{"formula": "monoclinic HfO2(010) between TiN(001) electrodes with 3.7 more O per nm²", "case": "Mg on Hf's site (3.2 Å into the monoclinic HfO2(010) from the electrode's outer plane; nearest its centre are Mg at 0.0 Å, O at 2.0 Å and O at 2.0 Å) in a stack", "xc": "PBEsol on r2SCAN geometries", "remark": "atoms' shifts narrowly missed their lab check; one small model of the interface", "initial-state ΔBE(O 1s) due to the defect (single atom, lower ΔBE of 2 site types 2.0 Å from defect center) [eV]": -0.57, "initial-state ΔBE(O 1s) due to the defect (single atom, higher ΔBE of 2 site types 2.0 Å from defect center) [eV]": -0.47, "initial-state ΔBE(O 1s) due to the defect (single atom, lower ΔBE of 2 site types 2.1 Å from defect center) [eV]": -0.31, "initial-state ΔBE(O 1s) due to the defect (single atom, higher ΔBE of 2 site types 2.1 Å from defect center) [eV]": -0.25, "defect-induced initial-state O 1s core-level shift for one atom 2.2 Å from the defect center [eV]": -0.06, "defect-induced initial-state O 1s core-level shift for one atom 2.8 Å from the defect center [eV]": -0.33}
{"formula": "amorphous Al₂O₃ film on amorphous InGaZnO₄", "case": "O vacancy (charge +2; 5.1 Å into the amorphous Al2O3 from the interface; nearest its centre are O at 2.2 Å, Al at 2.2 Å and Al at 2.2 Å) in a stack", "xc": "PBEsol on HSE06 geometries", "remark": "atoms' shifts narrowly missed their lab check; one small model of the interface; includes a wider rearrangement of the stack", "defect-induced initial-state O 1s core-level shift for one atom 2.2 Å from the defect center [eV]": 1.14, "initial-state ΔBE(Al 2p) due to the defect (single atom, lower ΔBE of 2 site types 2.2 Å from defect center) [eV]": 0.50, "initial-state ΔBE(Al 2p) due to the defect (single atom, higher ΔBE of 2 site types 2.2 Å from defect center) [eV]": 0.93, "mean initial-state Al 2p core-electron binding energy shift (ΔCEBE) induced by the defect on 2 atoms lying 2.3 Å from its centre [eV]": 0.52, "defect-induced initial-state O 1s core-level shift for one atom 2.4 Å from the defect center [eV]": 0.46, "defect-induced initial-state O 1s core-level shift for one atom 2.5 Å from the defect center [eV]": 1.04}
{"formula": "bilayer model 2 of a-SiO₂ on top of a-InGaZnO₄", "case": "O vacancy (charge +2; 4.4 Å into the amorphous SiO2 from the interface; nearest its centre are O at 1.7 Å, Si at 2.1 Å and O at 2.7 Å) in a stack", "xc": "PBEsol on HSE06 geometries", "remark": "atoms' shifts narrowly missed their lab check; one small model of the interface; not converged with the cell's size", "defect-induced initial-state O 1s core-level shift for one atom 3.0 Å from the defect center [eV]": 1.94, "initial-state ΔBE(O 1s) due to the defect (single atom, lower ΔBE of 2 site types 3.1 Å from defect center) [eV]": 1.41, "initial-state ΔBE(O 1s) due to the defect (single atom, higher ΔBE of 2 site types 3.1 Å from defect center) [eV]": 2.14, "initial-state ΔBE(O 1s) due to the defect (single atom, lower ΔBE of 2 site types 3.2 Å from defect center) [eV]": 0.48, "initial-state ΔBE(O 1s) due to the defect (single atom, higher ΔBE of 2 site types 3.2 Å from defect center) [eV]": 0.71, "defect-induced initial-state O 1s core-level shift for one atom 3.5 Å from the defect center [eV]": 1.56}
{"formula": "monoclinic HfO₂(001) film on an amorphous SiO₂ substrate", "case": "interstitial H (charge +1; 2.2 Å into the amorphous SiO2 from the interface; nearest its centre are H at 0.0 Å, O at 1.0 Å and O at 2.1 Å) in a stack", "xc": "PBEsol on HSE06 geometries", "remark": "atoms' shifts narrowly missed their lab check; one small model of the interface; includes a wider rearrangement of the stack", "initial-state ΔBE(O 1s) due to the defect (single atom, lower ΔBE of 2 site types 3.0 Å from defect center) [eV]": 0.21, "initial-state ΔBE(O 1s) due to the defect (single atom, higher ΔBE of 2 site types 3.0 Å from defect center) [eV]": 1.52, "mean initial-state O 1s core-electron binding energy shift (ΔCEBE) induced by the defect on 2 atoms lying 3.1 Å from its centre [eV]": 0.39, "defect-induced initial-state Si 2p core-level shift for one atom 3.3 Å from the defect center [eV]": 0.34, "defect-induced initial-state O 1s core-level shift for one atom 3.4 Å from the defect center [eV]": 0.08, "defect-induced initial-state Hf 4f core-level shift for one atom 3.5 Å from the defect center [eV]": 0.75}
{"formula": "heterostructure of SiO₂ on 4H-SiC with (112̄0) substrate orientation", "case": "interstitial C (charge +2; 0.7 Å into the amorphous SiO2 from the interface; nearest its centre are C at 0.0 Å, O at 1.1 Å and C at 1.4 Å) in a stack", "xc": "PBEsol on HSE06 geometries", "remark": "atoms' shifts narrowly missed their lab check; one small model of the interface; atoms move off their sites", "defect-induced initial-state O 1s core-level shift for one atom 2.9 Å from the defect center [eV]": 1.67, "defect-induced initial-state Si 2p core-level shift for one atom 3.0 Å from the defect center [eV]": 1.49, "defect-induced initial-state Si 2p core-level shift for one atom 3.3 Å from the defect center [eV]": 1.73, "defect-induced initial-state C 1s core-level shift for one atom 3.5 Å from the defect center [eV]": 1.27, "defect-induced initial-state O 1s core-level shift for one atom 3.5 Å from the defect center [eV]": 1.28, "defect-induced initial-state Si 2p core-level shift for one atom 3.6 Å from the defect center [eV]": 0.83}
{"formula": "SiO2 on Si(001) (model 3)", "case": "Si dangling bond (backed by three Si, a centre of the Pb family) with added Cl (charge 0; 0.2 Å into the Si from the interface; nearest its centre are Si at 1.0 Å, Cl at 1.0 Å and Si at 2.7 Å) in a stack", "xc": "PBEsol on HSE06 geometries", "remark": "atoms' shifts narrowly missed their lab check; one small model of the interface", "mean initial-state O 1s core-electron binding energy shift (ΔCEBE) induced by the defect on 3 atoms lying 3.8 Å from its centre [eV]": -0.04, "mean initial-state Si 2p core-electron binding energy shift (ΔCEBE) induced by the defect on 2 atoms lying 3.9 Å from its centre [eV]": -0.01, "mean initial-state Si 2p core-electron binding energy shift (ΔCEBE) induced by the defect on 2 atoms lying 4.0 Å from its centre [eV]": 0.00, "defect-induced initial-state O 1s core-level shift for one atom 4.0 Å from the defect center [eV]": -0.01, "defect-induced initial-state O 1s core-level shift for one atom 4.3 Å from the defect center [eV]": -0.01, "defect-induced initial-state Si 2p core-level shift for one atom 4.6 Å from the defect center [eV]": -0.02}
{"formula": "HfO₂/SiO₂/Si(001) structure with nitridation of the SiO₂ layer", "case": "Si dangling bond (backed by three Si) (charge +1; 0.8 Å into the Si from the Si/SiO2 interface at the channel's lower face; nearest its centre are Si at 0.0 Å, Si at 2.3 Å and Si at 2.3 Å) in a stack", "xc": "PBEsol on HSE06 geometries", "remark": "atoms' shifts narrowly missed their lab check; one small model of the interface", "initial-state ΔBE(O 1s) due to the defect (single atom, higher ΔBE of 2 site types 3.5 Å from defect center) [eV]": 0.25, "mean initial-state Si 2p core-electron binding energy shift (ΔCEBE) induced by the defect on 2 atoms lying 3.6 Å from its centre [eV]": 0.21, "defect-induced initial-state O 1s core-level shift for one atom 3.7 Å from the defect center [eV]": 0.02, "defect-induced initial-state O 1s core-level shift for one atom 3.8 Å from the defect center [eV]": 0.08, "defect-induced initial-state Si 2p core-level shift for one atom 3.8 Å from the defect center [eV]": 0.18, "defect-induced initial-state Si 2p core-level shift for one atom 3.9 Å from the defect center [eV]": 0.02}
{"formula": "amorphous HfO₂ film on amorphous Al₂O₃", "case": "interstitial H (charge +1; 1.9 Å into the amorphous Al2O3 from the interface; nearest its centre are H at 0.0 Å, O at 1.0 Å and O at 2.3 Å) in a stack", "xc": "PBEsol on HSE06 geometries", "remark": "atoms' shifts narrowly missed their lab check; one small model of the interface", "defect-induced initial-state O 1s core-level shift for one atom 2.6 Å from the defect center [eV]": 0.32, "defect-induced initial-state O 1s core-level shift for one atom 2.9 Å from the defect center [eV]": 0.33, "defect-induced initial-state Al 2p core-level shift for one atom 3.0 Å from the defect center [eV]": 0.12, "initial-state ΔBE(O 1s) due to the defect (single atom, lower ΔBE of 2 site types 3.1 Å from defect center) [eV]": 0.44, "initial-state ΔBE(O 1s) due to the defect (single atom, higher ΔBE of 2 site types 3.1 Å from defect center) [eV]": 0.51, "initial-state ΔBE(O 1s) due to the defect (single atom, lower ΔBE of 2 site types 3.3 Å from defect center) [eV]": 0.21}